First-principles data

- Cs2MgF4 (I4/mmm): TDDFT on the F centre (PBE0, in an embedded cluster) average TD-DFT excitation energy of the F-center absorption band 2.93 eV, photon energy hν of the lowest F-centre band component (TDDFT) 2.836 eV, splitting of the F-center band components at the TD-DFT level 0.14 eV
- cubic GaP: DFT-HSE06 calculated band gap 2.2 eV; vs observed: band gap = 2.3 eV (zinc-blende, indirect)
- Ga₂Sc₅O₂ (Imma, no. 74): r²SCAN, harmonic min. optical phonon freq. at Γ (DFT-r2SCAN, neg. if imag.) 34 cm-1, maximum Γ-point phonon frequency ω_max (r²SCAN, no non-analytic term correction) 548 cm-1, lowest phonon frequency at cell-doubling wave vectors from r2SCAN (negative values denote imaginary modes) 11 cm-1, wavenumber of the largest imaginary mode at the r²SCAN level (written as negative, 0 if absent) 0 cm-1, highest phonon frequency calculated with r2SCAN 548 cm-1, ⟨ω_ph⟩ (r2SCAN) 238 cm-1
- OsRuHf₂ (Fm3̄m, no. 225), (211) surface plane: r²SCAN+rVV10 workfunction 3.7 eV
- Al₂WV₃C₂ (P3m1, no. 156): DFT-r2SCAN average volume per atom 12 Å3/atom
- Hf3Fe2Si3 (Cmcm): DFT (LDA) incompressibility 194 GPa
- Be₂Pt₃ (P3̄m1, no. 164), (202̄1) surface plane: DFT-r2SCAN specific surface energy 2.3 J m⁻²
- Pb2BrClF2 (P4/nmm), (110) surface: r²SCAN+rVV10 ionization potential (semilocal DFT) 6.63 eV, electron affinity E_ea calculated with a semilocal XC functional 3.46 eV
- Al₂InPd₅ (Cmmm, no. 65), (131) surface plane: DFT-r2SCAN workfunction 4.3 eV
- InGeTe (R3̄m, no. 166): r²SCAN+rVV10 lowest antisite pair formation energy 0.47 eV
- orthorhombic SnZnN₂ (Pna2₁, no. 33): DFT-HSE06 calculated smallest valence-to-conduction band separation at the same k-point 1.34 eV
- NbTi₃C₄ (Cmmm, no. 65): r²SCAN+rVV10 average volume per atom 10 Å3/atom